[vdW-DF2] (3-aminopropyl)triethoxysilane adsorbed on bare W(110), coverage 0.67 × 10¹⁴ cm⁻², molecular state: shortest bond from adsorbate N to surface W = 2.44 Å